crystal; case; theory; mean coordination bond length ⟨Mn–O(phosphoryl)⟩ [Å]; mean Mn–O(H2O) bond length [Å]; number of H-bonds donated by the solute to the outer waters; count of accepted hydrogen bonds from outer-sphere water
aqueous [Mn(C2H6O7P2)(H2O)4]⁺ ion; "octahedral, quintet, ligand bound by 2 phosphoryl O, protonated at alcohol O and phosphoryl O ×2; ligand, in any protonation state: 1-hydroxyethane-1,1-diphosphonate"; B3LYP-D4/C-PCM with 12 explicit outer waters; 1.885; 2.122; 9; 6